Computed values

crystal & symmetry & system & functional & remark & result \\
\hline
amorphous Si3N4 with 4.3 NH2 and 4.3 NH per nm², carrying the product of Ru(chd)(CO)3 → Ru(chd)(CO)2* + CO & - & reaction Ru(chd)(CO)2* + H2 → Ru(chd)(CO)(H2)* + CO (with the co-reactant's H-H bond parted), 1.16 nm² cell, gas at 10 Pa & transition-state theory on r2SCAN+rVV10 & not checked against measurements; a lower path may exist; its edge-sharing tetrahedra may be unusually reactive; one patch of a glass that a learned potential made; the slab has a lower form; with estimated vibrations & log10(net TOF / s⁻¹) at 150 °C, without competing reactions -14.8; log10(net TOF / s⁻¹) at 250 °C, without competing reactions -11.3; log10(net TOF / s⁻¹) at 350 °C, without competing reactions -8.8; log10(net TOF / s⁻¹) at 450 °C, without competing reactions -7.1 \\
manganese substituted on the hafnium site at the 180° domain wall on (010) in ferroelectric Pca2_1 Hf0.5Zr0.5O2 & - & Pbca-like wall with tetragonal mode reversed and polar layers in registry, layered cation order along c, q = 0, defect at (0, 0, 0) in the nonpolar parent cell, one defect per 53 Å² of wall, wall motion with O passing through the cation plane & r2SCAN+rVV10 & not checked against measurements & easier-direction activation barrier for a domain-wall step across the defect 0.795 eV; migration barrier for the domain-wall step through the defect, harder direction 1.037 eV; highest overall energy barrier for domain-wall motion past the defect in the easier direction 1.063 eV; highest overall energy barrier for domain-wall motion past the defect in the harder direction 1.064 eV; activation energy for motion of an equal area of pristine domain wall 0.743 eV \\
the reaction cyclo[CCH2CH2CHCHCH2CH2CH]* + O* → cyclo[CCH2CH2CHCHCHCH2CH]* + OH* on Rh(211) & - & - & harmonic transition-state theory on optB88-vdW//rev-vdW-DF2 & the same calculation in rev-vdW-DF2 missed its lab check on barriers; a lower path, on which other bonds change too, may exist & log10 of the forward rate constant in site⁻¹ s⁻¹ at 200 °C and unit coverages -2.7; log10 of the forward rate constant in site⁻¹ s⁻¹ at 300 °C and unit coverages -0.1; log10 of the forward rate constant in site⁻¹ s⁻¹ at 400 °C and unit coverages 1.8; log10 k_b (s⁻¹ per site, unit coverages) at 300 °C -3.8 \\
tetragonal RbAg5Se3 & No. 125 & r2SCAN lattice parameters and atomic positions & LAK & its Fermi surface is small, so slight doping could change this greatly & product of bulk resistivity and electron mean free path for current along a, with constant mean free path 1370 ×10⁻¹⁶ Ω m²; ρ₀λ product along c (constant mean free path approximation) 2120 ×10⁻¹⁶ Ω m²; constant-mean-free-path ρλ (harmonic mean over the three principal axes) 1550 ×10⁻¹⁶ Ω m² \\
4H-SiC(0001) with H on all other sites & - & reaction SiH3* → SiH2* + H* (decomposition of an adsorbed fragment; the group's H moves to a surface Si atom that is two bonds from its site) at two neighbouring top atoms (Si-SiH3 and bare Si), slab model with a 0.98 nm² lateral cell & HSE06-D3(BJ)//r2SCAN+rVV10 & r2SCAN+rVV10 missed its lab check on barriers & activation energy 0.41 eV; activation energy of the reverse reaction 0.59 eV \\
polar orthorhombic (Pca21) Hf0.5Zr0.5O2 with Er on 6.25% of the cation sites and compensating vacancies on 1.56% of the O sites & - & one Hf15Zr15Er2O63 quasi-random supercell as a single-domain (001) film, equibiaxial strain of 0%, Voigt axes set with 1 on the long axis and 3 on the polarization vector counted from the fluorite structure & r2SCAN+rVV10 & not checked against measurements & piezoelectric tensor element e33 -1.40 C/m2; piezoelectric tensor element e31 -1.27 C/m2; piezoelectric tensor element e32 -1.55 C/m2; piezoelectric tensor element e15 -0.18 C/m2; piezoelectric tensor element e24 0.65 C/m2 \\
ZnI2 on Cu(111) & - & - & r2SCAN+rVV10//rev-vdW-DF2 & the same calculation in rev-vdW-DF2 missed its lab check on binding energies; an adsorbate has partly split; close to its periodic image, so may depend on the cell's size; some starts fell apart, so it may be short-lived & harmonic free energy of adsorption at 10 Pa and 200 °C -1.14 eV; harmonic free energy of adsorption at 10 Pa and 300 °C -0.91 eV; harmonic free energy of adsorption at 10 Pa and 400 °C -0.67 eV \\
SiI3CH2CHCH2* → CH2CHCH2* + SiI3* reaction on silicon-terminated PtSi(011) (axes b < a < c) & - & - & harmonic transition-state theory on rev-vdW-DF2 & this method missed its lab check on barriers; a much lower path may exist; only an estimate, as no saddle converged & log10 k_f(200 °C) in s⁻¹ -0.3; log10 k_f(300 °C) in s⁻¹ 2.2; log10 k_f(400 °C) in s⁻¹ 4.1; log10 of the reactive sticking coefficient at 300 °C -0.7 \\
CCC adsorbed on Ru(10-11) & - & - & rev-vdW-DF2 & - & shortest C–Ru bond length between adsorbate and surface 2.10 Å; r(C–C) within the adsorbate 1.41 Å \\
monoclinic (P21/c) HfO2 with Al on 6.25% of the cation sites and compensating vacancies on 1.56% of the O sites & - & clamped to the polar phase's (001) plane at +3% biaxial strain, in its own lowest orientation, one quasi-random Hf30Al2O63 cell & r2SCAN meta-GGA & not checked against measurements & shortest pseudocubic lattice parameter 5.079 Å; intermediate pseudocubic lattice constant 5.161 Å; longest pseudocubic lattice parameter 5.401 Å \\
the aqueous cleavage of the Si-N bond of Si(OH)3-NH2 (a cluster model of silicon nitride) by HCl & - & 3 further explicit waters, etchant at 1 mol/L, its parts already together, associative path & ωB97M-V/C-PCM//B3LYP-D4 & this method missed its lab check; the change with temperature is unreliable; ωB97M-V's Si-N barriers are far below those from measured etch rates & log10(k_Eyring/s⁻¹) per bond at 80 °C with 1 mol/L pre-associated etchant 5.9 \\
the gas-phase dissociative electron attachment e⁻ + SiMe2F2 → SiMeF2 + CH3⁻ & - & - & r2SCAN-D4//ωB97X-D3(BJ) & not checked against measurements & thermochemical threshold at 0 K 4.00 eV \\
methylated a-SiO2 (SiOCH model) with 2.8 Si-CH3 and 1.4 OH per nm² & - & reaction O-H* + Ru(chd)(CO)3 → O-Ru(CO)3(chd·H)* (Ru(chd)(CO)3 = tricarbonyl(1,3-cyclohexadiene)ruthenium), 1.45 nm² of surface per supercell & r2SCAN+rVV10 & one patch of a glass that a learned potential made; the slab may have a lower form & H-C distance of the bond formed in the reaction, in the product geometry 1.09 Å; Ru-O distance of the bond formed in the reaction, in the product geometry 2.10 Å \\
first intermediate in the aqueous cleavage of the Hf-O bond of Hf(OH)3-OAl(OH)2(H2O) (a cluster model of doped or mixed HfO2) by HF2⁻ & - & 3 further explicit waters, etchant at 1 mol/L, a path on which the metal first binds the new group; at this point: with the bond whole and a new group other than water on the metal & B3LYP-D4/C-PCM & - & length of the Hf–O bond to the leaving group 2.228 Å; interatomic distance between Hf and F in the new bond 1.995 Å; angle θ between the newly formed bond and the bond to the leaving group (LG) 90 degrees \\
reaction Mo((CH3)3CN)* → Mo* + (CH3)3CN* on Mo(110) precovered with 10.7 O per nm² & - & slab area 1.12 × 10⁻¹⁴ cm² per cell & harmonic transition-state theory on rev-vdW-DF2 & this method missed its lab check on clean surfaces' barriers; the layer has a lower arrangement that the search missed; the layer rearranges into a higher form than its reference, and a lower one may exist; no saddle, and the path may rise further & log10 k_b (s⁻¹ per site, unit coverages) at 300 °C 5.6 \\
H abstraction from adsorbed AlH3(N(CH3)3), giving AlH2(N(CH3)3)* + H*, on Al-terminated Al3Ti(110) & - & - & RPBE//rev-vdW-DF2 & this method puts whole depositions too far uphill & energy of reaction with all species adsorbed separately -0.11 eV \\